DFT results

According to PET-OMAD-S+D3(BJ) (machine-learned potential), Hf3ZrS8 (Cm) has a ZrS2–HfS2 mixing energy (P63mc endmembers as reference) of 0.386 meV per atom.

At the HSE06+D3(BJ) level, HfZrS4 (Cm) (remark: doubtful: it includes the strain energy of another functional's geometry) shows a ZrS2–HfS2 mixing energy (P63mc endmembers as reference) of 0.827 meV per atom.